First-principles data

According to TASK, ScHfCoNi [F-43m] has a density of states within about 0.2 eV of the Fermi energy of 0.718 states/eV per atom and a ⟨v_F⟩ of 4.773 10⁵ m/s.

According to HSE06+D3(BJ), trigonal AlSe2 [P-3m1] has a density of states within about 0.2 eV of the Fermi energy of 0.434 states/eV per atom and a ⟨v_F⟩ of 7.574 10⁵ m/s.

According to mBEEF, CoCu2Al4 [C2/m] has a density of states within about 0.2 eV of the Fermi energy of 0.421 states/eV per atom.

According to DFT-r2SCAN, Mo3Cr2 [P4/mmm] has a density of states within about 0.2 eV of the Fermi energy of 0.560 states/eV per atom.

According to DFT-PBEsol, tetragonal SrZn4Ge3 [P4/mmm] has a density of states within about 0.2 eV of the Fermi energy of 0.225 states/eV per atom, a G_Hill of 23.26 GPa, a modulus of elasticity (Hill average) of 62.53 GPa, a single-crystal elastic constant C11 of 90.15 GPa, a single-crystal elastic constant C12 of 54.37 GPa and a single-crystal elastic constant C13 of 53.14 GPa.

According to HSE06+D3(BJ), rhombohedral Cu2Te3 [R-3m] has a density of states within about 0.2 eV of the Fermi energy of 0.481 states/eV per atom.

According to DFT-HSE06, Ti2NbVSi4 [Pmmm] (-4.5% biaxial strain in the (010) plane) has a density of states within about 0.2 eV of the Fermi energy of 0.317 states/eV per atom.

At the vdW-DF3-opt1 level, tetragonal Rh2CuAl3 [P4/mmm] shows a density of states within about 0.2 eV of the Fermi energy of 0.241 states/eV per atom.

According to DFT-HSE06, trigonal Pt2NiCuAl6 [P3m1] has a density of states within about 0.2 eV of the Fermi energy of 0.163 states/eV per atom.

At the OFR2 level, Hf3Mn2Ag [P4/mmm] (at 15 GPa) shows a density of states within about 0.2 eV of the Fermi energy of 0.649 states/eV per atom.

According to WC, orthorhombic Pt5ZnAl2 [Cmmm] has a density of states within about 0.2 eV of the Fermi energy of 0.164 states/eV per atom.

According to DFT-r2SCAN, triclinic W2Ga3 [P-1] has a density of states within about 0.2 eV of the Fermi energy of 0.463 states/eV per atom.